1. orthorhombic Tl$_{2}$AgCaBr$_{5}$ [Cmc2$_{1}$, #36]: r2SCAN+rVV10 energy above hull (E$_{hull}$) 13 meV/atom, E$_{coh}$ 3.24 eV atom⁻¹, density ρ 5.73 g/cm³, DFT+SOC formation energy -1.250 eV atom⁻¹
2. monoclinic La$_{3}$NTe$_{3}$ [C2/m, #12]: r2SCAN+rVV10 distance between the nearest lanthanum and nitrogen atoms 2.30 angstrom, distance between the nearest lanthanum and tellurium atoms 3.17 angstrom
3. monoclinic BaDyFe$_{4}$O$_{7}$ [P2$_{1}$, #4]: r2SCAN+U enthalpy of formation -2.24 eV atom⁻¹
4. orthorhombic La$_{2}$YbH$_{8}$ [Immm, #71]: r2SCAN calculated energy gap including spin-orbit interaction 0.00 eV
5. monoclinic Cr$_{2}$Os$_{3}$Ir$_{3}$ [Pm, #6]: r2SCAN Cr 3d projected DOS at the Fermi level (states/eV per Cr atom) 0.71, Os 5d projected DOS at the Fermi level (states/eV per Os atom) 0.59, Ir 5d projected DOS at the Fermi level (states/eV per Ir atom) 0.38
6. monoclinic Hf$_{2}$ON$_{2}$ [P2/c, #13]: r2SCAN 5d orbital population per Hf atom (occupied states) 1.9, occupied Hf 5d band centre relative to the VBM -3.47 eV, 2p orbital population per O atom (occupied states) 5.0, occupied O 2p band centre relative to the VBM -4.42 eV, 2p orbital population per N atom (occupied states) 4.2, occupied N 2p band centre relative to the VBM -2.19 eV
7. orthorhombic KLiThS$_{3}$ [Cmcm, #63]: r2SCAN+rVV10 dE_g/dP -81.6 meV/GPa, calculated dE_g/d ln V 2.34 eV, calculated derivative of the smallest direct gap with respect to ln V 2.08 eV, modulus of hydrostatic compression 28.7 GPa
8. cubic CaRhAs [P2$_{1}$3, #198]: r2SCAN electric field gradient V$_{zz}$ at As 5.56 ×10²¹ V/m², arsenic electric field gradient (EFG) asymmetry parameter 0.00, abs(C$_{Q}$) for As 41.8 MHz, maximum arsenic nuclear quadrupole resonance (NQR) frequency 20.9 MHz
9. Ag2In2Se3S [C2]: r2SCAN+rVV10 ⟨V$_{Bader}$⟩(Ag) 23.0 Å³, ⟨V$_{Bader}$⟩(In) 20.5 Å³, ⟨V$_{Bader}$⟩(Se) 32.2 Å³, ⟨V$_{Bader}$⟩(S) 27.7 Å³
10. orthorhombic Li$_{2}$Co(PO$_{4}$)F [Pnma, #62]: r2SCAN+U shifted to the HSE06 gap threshold energy for direct absorption of 1 per micrometer 5.13 eV, calculated E$_{onset}$ − E$_{g}$ 0.27 eV, threshold energy for direct absorption of 10 per micrometer 6.17 eV, direct-transition absorption coefficient α(589 nm) 0.00 per μm, ideal PCE at 0.5 μm absorber thickness (direct transitions only) 0.0 %
11. monoclinic Hf$_{3}$Zr$_{2}$Sn$_{2}$ [C2/m, #12]: r2SCAN 5p orbital population per Sn atom (occupied states) 3.0, centroid of the occupied Sn 5p PDOS (E$_{F}$ = 0) -3.04 eV
12. orthorhombic Cs$_{2}$PoSe [Pnma, #62]: r2SCAN+rVV10 5p orbital population per Cs atom (occupied states) 6.0, occupied Cs 5p band centre relative to the VBM -8.81 eV, 6p orbital population per Po atom (occupied states) 4.5, occupied Po 6p band centre relative to the VBM -1.30 eV, 4p orbital population per Se atom (occupied states) 5.0, occupied Se 4p band centre relative to the VBM -1.61 eV
13. orthorhombic PuRuGaH$_{2}$ [Cmcm, #63]: r2SCAN enthalpy of formation -0.52 eV atom⁻¹
14. monoclinic MgCd$_{2}$RuO$_{6}$ [P2$_{1}$/c, #14]: r2SCAN calculated insulating-spin bandgap 1.05 eV
15. tetragonal Ba$_{2}$SrAg$_{3}$ [P4/mmm, #123]: r2SCAN mean interband ε″ (800–2500 nm) 7.0
16. orthorhombic La$_{2}$PtIn [Cmcm, #63]: r2SCAN electronic density of states at the Fermi level N(E$_{F}$) 0.80 per eV per atom
17. trigonal SrMgPd$_{2}$Ge$_{2}$ [P-3m1, #164]: r2SCAN unscreened free-electron (Drude) plasma energy 5.19 eV, minimum unscreened plasma energy over polarizations 2.53 eV, lowest volume plasmon energy E$_{p}$ 13.98 eV, negative of the ratio of the real to the imaginary part of the permittivity at 633 nm 0.58, solar-weighted absorptance of an optically thick sample 40 %, VLT (10 nm film) 49 %
18. Y2Hf4Al3C3 [C2/c]: r2SCAN distance between the nearest hafnium and carbon atoms 2.24 angstrom, distance between the nearest yttrium and carbon atoms 2.53 angstrom, shortest Al–Al bond length 2.90 angstrom
19. monoclinic Ba$_{2}$NdBiO$_{6}$ [C2/m, #12]: r2SCAN shifted to the HSE06 gap refractive index n (λ → ∞) 2.04, ion-clamped dielectric constant 4.14, refractive index at 589 nm 2.09, long-wavelength refractive-index anisotropy 0.023, Δn at 589 nm 0.024, Abbe no. 24
20. tetragonal MgPtAu$_{2}$ [P4/mmm, #123]: r2SCAN unscreened free-electron (Drude) plasma energy 5.33 eV, minimum unscreened plasma energy over polarizations 4.28 eV, negative of the ratio of the real to the imaginary part of the permittivity at 633 nm 0.38, solar-weighted absorptance of an optically thick sample 36 %, VLT (10 nm film) 22 %, mean interband ε″ (800–2500 nm) 36
21. monoclinic Sr$_{2}$Ir [C2/m, #12]: r2SCAN enthalpy of formation -0.16 eV atom⁻¹
22. tetragonal La$_{2}$In$_{3}$ [P4/mbm, #127]: r2SCAN incompressibility 53 GPa
23. GdHg [Pm-3m]: r2SCAN absorptive part of the interband relative permittivity at 0.5 eV 21, absorptive part of the interband relative permittivity at 0.75 eV 34, absorptive part of the interband relative permittivity at 1 eV 45, absorptive part of the interband relative permittivity at 1.25 eV 25, absorptive part of the interband relative permittivity at 1.5 eV 20, absorptive part of the interband relative permittivity at 2 eV 14
24. orthorhombic Fe$_{5}$CoPt$_{4}$ [Pmmm, #47]: r2SCAN electronic density of states at the Fermi level N(E$_{F}$) 0.59 per eV per atom